tetragonal barium peroxide; MACE-MPA-0 (machine-learned potential); E_f -2.04 eV/atom [expt.: formation enthalpy -634.3 kJ/mol (single crystal, 298 K)]
orthorhombic Zr₂Ta₂SiGe (space group Imma); PET-OMat-S (machine-learned potential); mean atomic volume 18.6 Å3/atom
ZrTe2S6 (space group C2/m), -2% biaxial strain in the (001) plane; rVV10 (remark: without LO-TO splitting); highest phonon wavenumber at q = 0 (without LO–TO splitting) 301 1/cm
orthorhombic ZrGeO₄ (zirconium germanate) (space group Cmmm); PBEsol; wavenumber of the lowest-lying optical phonon at the Brillouin zone centre (negative if imaginary) 122.7 1/cm; direction-averaged optical dielectric constant 4.934; n_avg (long-wavelength limit, mean over directions) 2.221